HfTiSi2 in P21/m, Sc substituting for Hf, under -0.8% of biaxial strain in the (001) plane (on the ordered crystal's own axes), 25% Sc / LDA / density of states within about 0.4 eV of the Fermi level: 0.403 states/eV per atom